DFT results

orthorhombic Al3GaP3As (Amm2), point defect Ga_As (q = 0), supercell of 32 atoms | GGA-PBEsol (remark: doubtful: the moment doesn't fit the electron count, so bands are partly filled on this k-mesh) | total magnetic moment per cell 1.148 μB | largest local spin magnetic moment μ_spin 0.194 μB
triclinic AgCr3O8 (P-1), substitutional vanadium impurity at the Cr site (6-fold site), 1 in every 9 substituted | GGA-PBEsol (remark: doubtful: it relaxed to a cell whose proportions differ from the given one's by over 8%) | total magnetic moment per cell 7.722 μB | largest local spin magnetic moment μ_spin 2.129 μB
monoclinic ZnBa2O2Cl2 (C2/m), point defect Vac_Zn (q = 0), supercell of 28 atoms | r²SCAN | total magnetic moment per cell 2 μB | largest local spin magnetic moment μ_spin 0.912 μB
orthorhombic CaNaClBr2 (Cmcm), point defect Vac_Br (q = 0), supercell of 30 atoms | r²SCAN+D4 | total magnetic moment per cell 1 μB | largest local spin magnetic moment μ_spin 0.085 μB
monoclinic ZnSrC2N4 (P2_1/m), point defect S_N (site 2 of 3), 1 in every 16 substituted | Hartree-Fock | total magnetic moment per cell 1 μB | largest local spin magnetic moment μ_spin 0.241 μB
orthorhombic SnCd2O4 (Pbam), point defect Si_O (5-fold site), 1 in every 16 substituted | r²SCAN-L (remark: doubtful: the moment doesn't fit the electron count, so bands are partly filled on this k-mesh) | total magnetic moment per cell 1.5 μB | largest local spin magnetic moment μ_spin 0.291 μB
rhombohedral Sn2HgSr4 (R-3m), point defect Bi_Sn, 1 in every 8 substituted | PBEsol+D3(BJ) (remark: doubtful) | total magnetic moment per cell 1 μB
tetragonal RuCa6O8 (I4/mmm), point defect Vac_O (q = 0) (5-fold site), supercell of 30 atoms | GGA-PBEsol | total magnetic moment per cell 4 μB | largest local spin magnetic moment μ_spin 1.436 μB